| compound | symmetry | observed | method | result |
|---|---|---|---|---|
| RbTaN2 | I-42d | - | GGA-PBE | mass per unit volume 6.05 g/cm^3; energy relative to competing phases -195 meV per atom; cohesive energy 5.77 eV atom⁻¹ |
| tetragonal Be2F5K | I4_1 | - | r2SCAN+rVV10 | mass per unit volume 2.06 g/cm^3; energy relative to competing phases 26 meV per atom; cohesive energy 5.07 eV atom⁻¹ |
| rhombohedral AgNa3Te2 | R-3c | - | r²SCAN | mass per unit volume 3.80 g/cm^3; energy relative to competing phases 49 meV per atom; cohesive energy 2.62 eV atom⁻¹ |
| monoclinic BBaCuS3 | C2/m | - | r²SCAN | mass per unit volume 3.72 g/cm^3; energy relative to competing phases 37 meV per atom; cohesive energy 4.62 eV atom⁻¹ |
| wurtzite ZnO | P63mc | density 5.675 g/cm³ (wurtzite, 298 K, X-ray), cohesive energy 3.8 eV per atom (heat of atomization, solid oxide) | r²SCAN | mass per unit volume 5.72 g/cm^3; energy relative to competing phases -971 meV per atom; cohesive energy 3.79 eV atom⁻¹ |
| diamond cubic Si | - | density 2.3 g/cm³ (bulk), cohesive energy 4.63 eV per atom (0 K) | GGA-PBE | mass per unit volume 2.28 g/cm^3; energy relative to competing phases 0 meV per atom; cohesive energy 4.56 eV atom⁻¹ |
| Li7PH4 | I4/mmm | - | GGA-PBEsol | mass per unit volume 1.17 g/cm^3 |
| triclinic Al11Tc4 | P-1 | - | r²SCAN | mass per unit volume 5.10 g/cm^3; energy relative to competing phases -48 meV per atom; cohesive energy 4.81 eV atom⁻¹; D(EF) 0.33 per eV per atom |
| rhombohedral BaF6Si | R-3m | density 4.29 g/cm³ (294 K) | r²SCAN | mass per unit volume 4.44 g/cm^3; cohesive energy 5.34 eV atom⁻¹ |
| tetragonal Ba3CrO5 | P4/mbm | - | r2SCAN+U | mass per unit volume 6.18 g/cm^3; energy relative to competing phases 63 meV per atom |
| RbScSe2 | C2/c | - | r2SCAN+rVV10 | mass per unit volume 3.62 g/cm^3; energy relative to competing phases 132 meV per atom; cohesive energy 4.35 eV atom⁻¹ |
| orthorhombic FeO3Rb2 | Cmcm | - | r2SCAN+U | mass per unit volume 3.79 g/cm^3 |
| monoclinic O2W | P2_1 | O2W (monoclinic, P21/c): density 10.82 g/cm³ (X-ray density), cohesive energy 6.6854 eV per atom (0 K) | r²SCAN | mass per unit volume 11.00 g/cm^3; energy relative to competing phases 5 meV per atom; cohesive energy 6.65 eV atom⁻¹ |
| monoclinic Cu3Ni2S12 | P2/m | - | r2SCAN+rVV10 | mass per unit volume 4.11 g/cm^3; energy relative to competing phases 34 meV per atom; cohesive energy 3.72 eV atom⁻¹; D(EF) 0.40 per eV per atom |
| monoclinic BrI2La2 | C2/m | - | r2SCAN+D4 | mass per unit volume 5.29 g/cm^3; energy relative to competing phases 59 meV per atom |
| double perovskite CrO6OsSr2 | R-3 | - | PBE+U | mass per unit volume 6.99 g/cm^3 |
| ThSiO4 | I41/a | ThSiO4 (thorite, I41/amd): density 6.7 g/cm³ | r²SCAN | mass per unit volume 7.45 g/cm^3; energy relative to competing phases 44 meV per atom; cohesive energy 7.24 eV atom⁻¹ |
| KTaO2(TeO3) | C2/m | - | r²SCAN | mass per unit volume 5.31 g/cm^3; energy relative to competing phases 37 meV per atom; cohesive energy 5.35 eV atom⁻¹ |
| cubic AlCo3 | Pm-3m | - | r²SCAN | mass per unit volume 7.34 g/cm^3; energy relative to competing phases 106 meV per atom; cohesive energy 4.60 eV atom⁻¹; D(EF) 0.56 per eV per atom |
| monoclinic AlF7ScTl | Pm | - | r2SCAN+rVV10 | mass per unit volume 4.95 g/cm^3; energy relative to competing phases 22 meV per atom; cohesive energy 5.32 eV atom⁻¹ |
| monoclinic Cl2Pt4Se3 | C2/c | - | r2SCAN+rVV10 | mass per unit volume 9.25 g/cm^3; energy relative to competing phases 26 meV per atom; cohesive energy 4.35 eV atom⁻¹ |
| tetragonal O4Pd2Y | I4_1/a | - | r²SCAN | mass per unit volume 7.35 g/cm^3; cohesive energy 5.19 eV atom⁻¹; D(EF) 0.343 per eV per atom |
| Ti4VO5 | C2/m | - | r²SCAN | mass per unit volume 5.03 g/cm^3; D(EF) 0.23 per eV per atom |
| chalcopyrite AlCuSe2 | - | density 4.7 g/cm³ (chalcopyrite) | r²SCAN | mass per unit volume 4.78 g/cm^3; energy relative to competing phases -38 meV per atom; cohesive energy 3.90 eV atom⁻¹ |